Simulation summary

Compound & Space group & Case & experiment & Functional & Remark & Computed band gap [eV] \\
\hline
Hf4N3 & C2/m & -3% biaxial strain in the (001) plane & - & SG4 & - & 0.0 \\
La2Ni4P3 & I-4m2 & - & - & DFT-HSE06 & - & 0.0 \\
Cu2SnTe3 & Imm2 & - & - & r²SCAN+SOC & - & 0.0 \\
RbBiCl6 & R-3m & - & - & DFT-HSE06 & - & 1.8 \\
GaAl3BAs5 & R3m & R3m order with 7% unlike pairs & - & DFT-PBEsol & doubtful: the gap is so narrow that the bands may be crossed or inverted & 0.1 \\
C7H4I2Se & P21/m & - & - & DD-RSH-CAM & - & 2.1 \\
Cr2MoVN4 & P-6m2 & P-6m2 order with 18% unlike pairs & - & DFT-HSE06 & - & 0.0 \\
chalcopyrite CuGaTe2 & I-42d & +3% uniaxial strain along [100] & unstrained CuGaTe2 (chalcopyrite, I-42d): band gap 1.23 eV & PBE0 & - & 1.8 \\